## AlNi₄La (space group Cmmm)
HSE12s+SOC results
computed band gap: 0.00 eV

## LiLa2NbO6 (space group P21/c), +1% biaxial strain in the (001) plane
HSE results
computed band gap: 5.03 eV

## Hf₂ZrCN₂ (space group Imm2)
r²SCAN+rVV10 results
formation energy: -1.77 eV/atom

## AlInSb₂ (space group P3m1), -0.75% biaxial strain in the (0001) plane
HSE results
computed band gap: 1.09 eV

## In₂Y₂Se (space group R3̄m)
HSE results
computed band gap: 0.00 eV

## Al₃Ni₅ (space group Cmmm), +3% biaxial strain in the (010) plane
HSE results
frequency of the lowest Γ-point optical mode (negative values denote imaginary frequencies): 109.0 cm-1

## Al₃GaP₃As (space group Pmm2)
GFN1-xTB (tight binding) results
V/N: 21.7 Å^3/atom

## LuO (space group P6₃/mmc)
HSE results
computed band gap: 0.00 eV